NbRu3 in I4/mmm, -2.4% uniaxial strain along [001] by SevenNet-l3i5 (machine-learned potential) → volume 15.0 Å³ per atom
SnTe2 in P63mc by HSEsol → computed band gap 0.00 eV
Pb2Zn2SnSe5 in R3m by PET-MAD-S 1.6 (machine-learned potential) (remark: doubtful: it relaxed to a cell whose proportions differ from the given one's by over 8%) → volume 27.0 Å³ per atom
Ruddlesden–Popper Sr3Ru2O7 in I4/mmm, +5.4% shear strain between [110] and [001] by DFT-PBEsol → density of states within about 0.4 eV of the Fermi level 0.472 states/eV per atom, spin polarisation near the Fermi level -14.26 %, largest spin moment on one atom 0.994 μB, energy relative to the unstrained cell 7.417 meV/atom, shear stress 3.435 GPa
WNb2Co in R-3m by DFT-r2SCAN → density of states within about 0.2 eV of the Fermi level 0.983 states/eV per atom, mean Fermi velocity 3.367 10⁵ m/s, spin polarisation near the Fermi level -4.04 %, largest spin moment on one atom 1.639 μB
Pt7Al in Fm-3m, +2% uniaxial strain along [111] by EAM (force field) → volume 15.1 Å³ per atom
Ta8In in I4/mmm by MACE-MPA-0 (machine-learned potential) (remark: without LO-TO splitting) → highest zone-center phonon 148 cm⁻¹
AgBi3O6 in P2/m by mBJ (remark: doubtful) → electron effective mass 1.39 electron masses
Mo2Re2S5TeSe2 in Pm, +1.5% uniaxial strain along [100] by rVV10 → density of states within about 0.4 eV of the Fermi level 0.464 states/eV per atom, energy relative to the unstrained cell 1.601 meV/atom, uniaxial stress, positive in tension 1.624 GPa
MgHf2B6 in P6/mmm by DFT-r2SCAN → volume 9.8 Å³ per atom
Sr3GeO in Pnma, at 2 GPa by GLLB-SC → computed band gap 1.12 eV
Pb4STe3 in P4/mmm, +2% uniaxial strain along [001] by DFT-HSE06 → mean transverse strain -0.113 %
Ti2FePtCo2Al2 in P-4m2 by DFT-r2SCAN (remark: doubtful) → bulk modulus 185 GPa
La3YAu4Pb4 in C2/m by DFT-HSE06 → formation energy -0.75 eV per atom
Hg5SSeTe3 in R3m, +1.6% biaxial strain in the (0001) plane by DFT-r2SCAN → energy relative to the unstrained cell 3.724 meV/atom, mean in-plane stress, positive in tension 1.145 GPa
MgCoIrSn in F-43m, -1.5% biaxial strain in the (110) plane by revTPSS → density of states within about 0.2 eV of the Fermi level 0.407 states/eV per atom, mean Fermi velocity 5.053 10⁵ m/s, spin polarisation near the Fermi level 45.93 %, largest spin moment on one atom 0.596 μB